Simulation summary

The band of the rock of CH3 bonded to C (mixed with the N-C stretch of CH2 bonded to C and N; C-C stretch of CH3 bonded to C; the lower in wavenumber of 2 such; one mode per cell) at the reacting site before the step O-H* + (O)2Hf(NEtMe)2* → (O)3Hf(NEtMe)* + HNEtMe (earlier: Hf(NEtMe)4 binds at O-H and loses NEtMe as HNEtMe, then the grafted group loses NEtMe as HNEtMe to another O-H) on amorphous SiO2 with 4.1 OH/nm² (1.5 nm² supercell) was studied in r2SCAN+rVV10 (remark: not checked against measurements; one small patch, and a learned potential made the glass), where its IR intensity per cell with the field normal to the surface equals 24 km/mol. Within DD-r2SCAN, Co on Ti's site in anatase TiO2 in I41/amd (net spin 3 μB at charge 0 and 4 μB at charge -1, in a metastable form at charge 0) (remark: the same atoms are lower as another defect; a lower electronic state was found; the host also self-traps holes; such barriers missed their lab check, and real ones can be far lower) is found to have a ΔE_b for h⁺ capture (Marcus), initial charge state -1 of 0.00 eV. An O atom (bonded to 2 In and 2 Zn; 3.89 Å from the defect) at an O vacancy (charge 0; the missing O was bonded to 2 Ga and 1 Zn; nearest metals Ga at 1.3 Å, Zn at 1.9 Å, Ga at 2.7 Å, Zn at 2.8 Å and In at 3.4 Å) in amorphous In-Ga-Zn-O (In:Ga:Zn = 2:1:2) was studied in LAK on r2SCAN geometries (remark: such values missed their lab check; a learned potential made the glass; includes a lasting rearrangement of the glass), where its ¹⁷O quadrupolar coupling constant C_Q equals 3.85 MHz. Zn on Al's site next to a vacancy of Al in α-Al2O3 in R-3c (in its lowest form at each charge) was studied in DD-r2SCAN (remark: the spin is unsure; the supercell may bias an open shell's anisotropy; not checked against measurements), where its lowest diagonal component of the elastic dipole tensor in its principal axes, for charge state -1 and a Fermi level at the valence band edge (positive if it swells the crystal) equals 9.3 eV, its middle eigenvalue of the elastic dipole tensor, charge state -1, E_F at the valence band maximum (positive for lattice expansion) equals 18.3 eV and its most positive principal value of the elastic dipole tensor for charge state -1, Fermi level pinned at the VBM (positive for an expansive defect) equals 19.4 eV. Within r²SCAN, nitrogen-doped Si3Ge (P-4m2) containing 2.5×10²⁰ cm⁻³ of substitutional N_Ge (2.08% of that sublattice) (ordered alloy host, neutral periodic dopants, undoped r2SCAN lattice kept, Wyckoff site symmetry m, no SOC) (remark: not checked against measurements; another form is close in energy, and other methods may prefer it) is found to have an energy of the conduction valley at 0.33 along Γ→Z above the CBM, undoped host of 0.189 eV and a change on doping of the conduction-band valley energy at 0.33 from Γ to Z relative to E_C of 0.044 eV. Within LAK on r2SCAN geometries, an O atom (bonded to 3 Ga; 2.88 Å from the defect) at an O vacancy (charge +2; the missing O was bonded to 3 Ga; nearest metals Ga at 1.9 Å, Ga at 1.9 Å, Ga at 2.0 Å, Ga at 3.1 Å and Ga at 3.2 Å) in Ga2O3 in the amorphous phase (remark: such values missed their lab check; a learned potential made the glass) is found to have a ¹⁷O quadrupolar coupling constant C_Q of 5.25 MHz. atomic H on CO-precovered Mo(110) (12.5 CO/nm²) (1.12 nm² surface supercell) was studied in optB88-vdW//rev-vdW-DF2 (remark: the same calculation in rev-vdW-DF2 missed its lab check on clean surfaces), where its formation energy w.r.t. H2 gas equals -0.33 eV and its adsorption energy penalty vs. the clean surface (positive = weaker binding) equals 0.35 eV. Within r²SCAN, a single S atom inserted into amorphous WSi2 (in one cell, at the most stable site, with nearby atoms Si 2.32, W 2.37, W 2.43, W 2.56, Si 2.58 Å away) (remark: a most stable site has a host atom moved to another place, and a lower one may have been missed; a learned potential made the glass) is found to have a lowest of the three S vibrational frequencies with host atoms fixed of 301 cm-1, an intermediate of the three vibrational eigenfrequencies of the S atom in a static host of 317 cm-1 and a highest of the three S vibrational frequencies with host atoms fixed of 375 cm-1. Within r2SCAN+rVV10, a Si atom (in SiH3; bonded to 3 H, and to Si of the surface) of reacted Si2H6 (split into H5NSi (with NH2 from the slab, with no bond to the surface) and SiH3 (on Si)) on Si(100)-(2×1) with every dimer capped by one NH2 and one H, the NH2 groups aligned on one side of the row (adsorbate coverage of 0.85 per nm²) (remark: other products may be lower) is found to have a shortest Si-H bond distance of 1.48 Å, a distance from Si to its farthest bonded H neighbor of 1.49 Å, a Si–Si bond length to the surface of 2.34 Å and a z coordinate relative to the highest non-hydrogen atom of the slab without adsorbate of 0.4 Å. the reaction Ir(EtCp)(chd)(g) + 9/2 CH3OH(g) → Ir(s) + 13/2 C2H4(g) + 9/2 HCHO(g) (chd: 1,3-cyclohexadiene) was studied in optB88-vdW//rev-vdW-DF2 (remark: this method missed its lab check, putting depositions too far uphill), where its reaction energy without zero-point or thermal corrections equals 5.86 eV, its ΔG_rxn (200 °C, each gas at 1 bar) equals 0.68 eV, its ΔG_rxn (300 °C, each gas at 1 bar) equals -0.23 eV and its ΔG_rxn (400 °C, each gas at 1 bar) equals -1.14 eV. A free-standing 0.62 nm thick (110) film of CoSi in P213 (12 atomic layers, both faces Si-terminated and cut 0.58 Å above the next Co/Si layer, with 3.7 O atoms/nm² adsorbed in an ordered layer on the top face, 300 K, current along [001]) was studied in r²SCAN (remark: not checked against measurements; magnetic here, unlike the bulk, perhaps spuriously; functionals differ widely on its moments), where its Sharvin conductance per width G_Sh/W at a Fermi-level offset of -0.2 eV equals 1.75 G₀/nm, its Sharvin conductance per width G_Sh/W at a Fermi-level offset of -0.1 eV equals 1.04 G₀/nm, its Sharvin conductance per width G_Sh/W at a Fermi-level offset of +0.1 eV equals 0.838 G₀/nm and its Sharvin conductance per width G_Sh/W at a Fermi-level offset of +0.2 eV equals 1.98 G₀/nm. Within r2SCAN+rVV10, the band of the antisymmetric C-H stretch of CH3 bonded to O (4 modes per cell) at the reacting site after the step N-H* + Si(nPr)(OMe)3 → N-Si(nPr)(OMe)2* + MeOH on β-Si3N4(0001) with 6.0 NH2 and 6.0 NH per nm² (1.5 nm² cell) (remark: such values missed their lab check in r2SCAN+rVV10; the product may have lower forms) is found to have a harmonic vibrational frequency (intensity-weighted average) of 3062 cm-1, an anharmonic vibrational frequency in the Morse approximation of 2929 cm-1 and a harmonic vibrational frequency upon H-to-D isotopic substitution of 2271 cm-1. Within r2SCAN with semicore states, a Ga atom (bonded to 4 O at 1.82 to 1.89 Å) in a-Ga-Zn-O (cation ratio Ga:Zn = 1:1) (non-defective cell, melt-quench realization 5) (remark: such values missed their lab check; a learned potential made the glass) is found to have a ⁷¹Ga C_Q of 15.8 MHz. Within HSE06 on r2SCAN+rVV10 geometries, polar orthorhombic (Pca21) ZrO2 with Er on 6.25% of the cation sites and compensating vacancies on 1.56% of the O sites ((001) film, -2% biaxial strain, one Zr30Er2O63 SQS, lowest-barrier unconstrained switching path found, 32 f.u.) (remark: not checked against measurements) is found to have a ferroelectric switching barrier of 24.6 meV per formula unit. Within ωB97M-V without VV10//ωB97X-D3(BJ), gaseous Ti(OMe)4(SMe2) (name: (dimethyl sulfide)tetramethoxotitanium) (remark: not checked against measurements) is found to have an α_iso (static, electronic) of 23.4 Å^3. An Al atom (bonded to O and 2 C) of intact adsorbed AlMe2(OiPr) on bare Al(111) surface (adsorbate coverage of 0.91 per nm²) was studied in r2SCAN ΔSCF on r2SCAN+rVV10 geometries (remark: not checked against measurements), where its core-level Al 2p3/2 binding-energy shift (relative to Al bonded to O and 2 C in gaseous AlMe2(OiPr), after adding the adsorbate-free surface's work function) equals -2.42 eV, its initial-state part of the Al 2p3/2 shift (relative to Al bonded to O and 2 C in gaseous AlMe2(OiPr), after adding the adsorbate-free surface's work function) equals 0.46 eV and its final-state (screening) part of the Al 2p3/2 shift (relative to Al bonded to O and 2 C in gaseous AlMe2(OiPr), after adding the adsorbate-free surface's work function) equals -2.88 eV. Within rev-vdW-DF2, the reaction Rh(EtCp)(chd)* → Rh(chd)* + (EtCp)* on Rh(211) precovered with 11.2 H per nm² (1.78 nm² cell, chd: 1,3-cyclohexadiene) (remark: this method missed its lab check on clean surfaces' barriers; the saddle has no imaginary mode on a rigid slab; an earlier saddle may be higher) is found to have an activation energy from the adsorbed reactant of 0.19 eV and a transition-state level on the energy profile, with the gas-phase reactant as zero of -2.67 eV. Within rev-vdW-DF2, the decomposition of SiHCl3* to SiHCl2* + Cl* over silicon-terminated NbSi2(10-12) with preadsorbed niobium (16.9 atoms/nm²) (1.53 nm² surface supercell) (remark: this method missed its lab check on clean surfaces' barriers; the surface itself rearranges; counts from the reactant's rearranged layer; the layer is metastable; the path may rise further; only an estimate, as no saddle converged; a reactant or product has no intact minimum) is found to have a transition-state level on the energy profile, with the gas-phase reactant as zero of -0.73 eV. Within harmonic transition-state theory on rev-vdW-DF2, the reaction ScI3* + H* → ScI2* + HI* on Al/Sc-terminated Al3Sc(111) precovered with 10.3 H per nm² (1.16 nm² cell) (remark: this method missed its lab check on clean surfaces' barriers; the path's real top is probably higher; only an estimate, as no saddle converged; may be too fast, as any rise to the separated fragments isn't counted) is found to have a log10 of the site-normalized forward rate constant in s⁻¹ at unit coverages, 200 °C of -11.0, a log10 of the site-normalized forward rate constant in s⁻¹ at unit coverages, 300 °C of -6.5 and a log10 of the site-normalized forward rate constant in s⁻¹ at unit coverages, 400 °C of -3.3. gaseous WCl5(NMe3) (name: pentachloro(trimethylamine)tungsten) was studied in ωB97X-D3(BJ), where its zero-point energy equals 3.611 eV. an N vacancy close to the Si3N4/GaN interface for the two polar orientations of GaN (1.4 Å deep in GaN, interface 1, Ga-face (0001) GaN/Si3N4) was studied in r²SCAN (remark: one site in one model; shallow levels aren't counted), where its energetically favoured charge state with E_F at the top of the GaN valence band equals 1 e and its stable charge state for the Fermi level at the GaN conduction band minimum equals 0.00 e. A Si dangling bond (backed by three Si, a centre of the Pb family) near the interface of Si(110)/SiO2 system (0.7 Å into the Si from interface 2, total charge 0, reaction: Si• + HF → Si-F + H) was studied in r²SCAN (remark: one path at one site in one model; an end point may not be fully relaxed; not checked against measurements), where its ΔE of reaction, isolated reactants to isolated products equals 0.49 eV. Be on B's site next to C on B's site in h-BN in P63/mmc (at the measured lattice, charge 0, atom: C with 3 N at 1.33 to 1.39 Å, part of the defect) was studied in r2SCAN ΔSCF (remark: such values missed their lab check), where its ΔE_B(C 1s) relative to C_N (q = -1) equals 9.00 eV, its initial-state component of the C 1s XPS chemical shift, referenced to carbon substituting for nitrogen in the -1 charge state equals 8.87 eV and its core-hole screening contribution to the C 1s binding-energy shift with respect to substitutional C_N with charge -1 equals 0.13 eV. Within HSE, the Be_Ga-Zn_Ga complex in gallium nitride (charge -1, spin 1/2, about C1 symmetry, nucleus: Ga with 4 N at 1.94 to 1.97 Å, 3.45 Å from the atom with the most spin) (remark: the isotropic part lacks core polarization) is found to have a Fermi contact term for ⁶⁹Ga of -15.1 MHz and an anisotropic part (A∥ − a_iso)/2 of the ⁶⁹Ga hyperfine interaction of 0.51 MHz.